First-principles data

crystal & case & method & remark & core-level Ga 2p3/2 binding-energy shift (relative to the substrate's own line) [eV] \\
\hline
clean (010) surface of β-Ga₂O₃ & surface Ga atom (bonded to H and 3 O; 0.2 Å below the adsorbate-free surface's top heavy atom) beside reacted B2H6 (split into B2H5 (on O) and H (on Ga)), adsorbed at a surface density of 0.73 × 10¹⁴ per cm² & HSE06 ΔSCF on r²SCAN+rVV10 geometries & its lab check passed, but had no case like this; the surface is metastable, as it has a lower form; other products may be lower & -0.50 \\